Simulation summary

Compound  Symmetry  System  Method  Result
CdSnP2 chalcopyrite  -  gold substituting for cadmium, 1 in 8  r2SCAN+D3(BJ)  substitutional energy 1.15 eV
Ba3Ag8  Immm  palladium substituting for silver (site 1 of 4), 1 in 24  DFT (r2SCAN)  electronic DOS in a window of about ±0.4 eV centered on the Fermi energy 0.374 states/eV per atom